DFT results

Formula; Symmetry; Case; Functional; Remark; Result
In–P oxidation by H2O2(aq) in InP modeled as the In(OH)2(H2O)-PH2 cluster; -; with 6 extra water molecules treated explicitly, 1 mol L⁻¹ etchant, oxidation via a multistep mechanism; PBE0-D3(BJ)/SMD//B3LYP-D4; "this method missed its lab check; the metal has fewer neighbors than in many solids, so may react far more easily than its film; the metal may hold too few waters; ωB97M-V's barriers on metals are below measured ones"; "Gibbs energy barrier at 25 °C (largest rise from the reactants or any minimum reached first) 110.4 kJ/mol; log10 of the Eyring rate per bond in s⁻¹ (25 °C, 1 mol/L of etchant) -6.5"
CH2CH(a) → CH2(a) + CH(a), HfN(100), Hf/N termination; -; -; harmonic transition-state theory on optB88-vdW//rev-vdW-DF2; the same calculation in rev-vdW-DF2 missed its lab check on barriers; "log10 of the forward rate constant in s⁻¹ (200 °C) -7.0; log10 of the forward rate constant in s⁻¹ (300 °C) -3.5; log10 of the forward rate constant in s⁻¹ (400 °C) -1.1; log10 of the backward rate constant in s⁻¹ (300 °C, per site at unit coverages) 6.4"
α-Al2O3; R-3c; interstitial Ag, charge +1; r2SCAN; metastable, as the same atoms form a lower defect; "Bader charge of O (mean over 6 atoms 2.2 Å from the defect's centre) -1.60 e; Bader charge of Al (mean over 2 atoms 2.3 Å from the defect's centre) 2.48 e; Bader charge of Al (mean over 4 atoms 2.8 Å from the defect's centre) 2.51 e; Bader charge of Al (mean over 2 atoms 2.9 Å from the defect's centre) 2.51 e; Bader charge of O (one atom 3.3 Å from the defect's centre) -1.67 e"
one He atom on free-standing monolayer 1H-MoS2 with a hole of one ring (three Mo and three S columns); -; -; HSE06-D3(BJ) on r²SCAN+rVV10 geometries; "r2SCAN+rVV10 missed its lab check on the few such cases measured; the empty sheet may be in a higher spin state; partly strain, at r2SCAN+rVV10's lattice constant; this method shows no barrier at that structure"; barrier to pass through the sheet from its physisorption well -0.012 eV
gas-phase dissociation Pt(CO)3(PMe3)⁻ (in loosely held pieces) → Pt(CO)3⁻ + PMe3; -; -; ωB97M-V//ωB97X-D3(BJ); not checked against measurements; dissociation energy at 0 K 0.35 eV
amorphous oxide with a metal composition of In:Ga:Zn = 1:4:1; -; "O atom (bonded to 3 Ga and 1 Zn; to 2 Ga and 1 Zn without the defect; 3.26 Å from the defect) at an O vacancy holding two H (charge +2; as one H on metal and a hydroxyl; the missing O was bonded to 2 Ga and 1 Zn; nearest metals Ga at 1.8 Å, Ga at 1.9 Å, Zn at 2.6 Å, Ga at 2.9 Å and Ga at 3.7 Å)"; r2SCAN; "such values missed their lab check; a learned potential made the glass"; "quadrupole coupling C_Q of ¹⁷O 2.34 MHz; field-gradient asymmetry η 0.69"
Pd(111) slab, initially bare, with Br surface coverage of 15.3 atoms per square nanometre; -; periodic surface cell, 0.79 nm² in area; r²SCAN+rVV10; "a rebuilt layer, which a real surface needn't reach; its electronic state is in doubt; r2SCAN+rVV10's magnetism here may be an artefact"; "mean Bader charge before the modification (lifted surface Pd bonded to 4 Br of the added atoms) -0.04 e; mean Bader charge after the modification (lifted surface Pd bonded to 4 Br of the added atoms) 0.45 e; mean length of the intact back bonds to Pd before the modification (lifted surface Pd bonded to 4 Br of the added atoms) 2.751 Å; mean length of the intact back bonds to Pd after the modification (lifted surface Pd bonded to 4 Br of the added atoms) 3.349 Å"
CoAl; Pm-3m; He trapped at a vacancy of Al, He next to 8 Co and 6 Al; r2SCAN; "run without spin, though r2SCAN would give the crystal moments; rough, from a coarse k-mesh"; relaxation volume -0.6 Å³